{"formula": "amorphous HfO2 film surface with an areal OH density of 6.7/nm²", "case": "reaction O-H* + HfCl4 → O-HfCl3* + HCl at a full inhibitor layer of butyltrihydroxysilane (bound by Si(nBu)(OH)3 + OH* → SiC4H11O3* + H2O; 4.2 per nm²), less one molecule per cell,, 1.19 nm² periodic slab, gas held at 10 Pa", "xc": "transition-state theory on rev-vdW-DF2//r2SCAN+rVV10", "remark": "not checked against measurements; from a constrained structure, not a true saddle; one patch of a glass that a learned potential made; the reference layer relaxed to a lower form; the separated products may be too high; with estimated vibrations", "log10 of the net rate per site in s⁻¹ at 150 °C, for this reaction in the absence of competing ones": -3.2, "log10 of the net rate per site in s⁻¹ at 250 °C, for this reaction in the absence of competing ones": -0.6, "log10 of the net rate per site in s⁻¹ at 350 °C, for this reaction in the absence of competing ones": -0.4}